amorphous indium-zinc oxide (1:2 In:Zn), O atom (bonded to 1 In and 3 Zn; 3.22 Å from the defect) at an O vacancy holding one H (charge +1; as H on metal; the missing O was bonded to 4 Zn; nearest metals Zn at 1.8 Å, Zn at 1.8 Å, Zn at 2.0 Å, Zn at 2.4 Å and Zn at 3.1 Å)
functional: LAK on r2SCAN geometries
remark: such values missed their lab check; a learned potential made the glass
quadrupole coupling C_Q of ¹⁷O: 3.24 MHz